- amorphous InGaZnO4 of low density (5.53 g/cm³), O atom (of a hydroxyl; neighbours In at 2.20 Å (which has 4 O), In at 2.38 Å (6 O), In at 2.50 Å (5 O); H at 0.982 Å; 0.98 Å from the defect) at interstitial H (charge -1; as a hydroxyl; nearest metals Ga at 2.4 Å, In at 2.6 Å, In at 2.8 Å, Ga at 2.8 Å and In at 2.8 Å): r²SCAN (remark: such values missed their lab check; a learned potential made the glass; the structure isn't a minimum in HSE06; metals trap two of the electrons, and in HSE06 such forms are almost never as stable as charge +1; includes a lasting rearrangement of the glass) oxygen-17 quadrupolar coupling C_Q -5.00 MHz, η (EFG) 0.67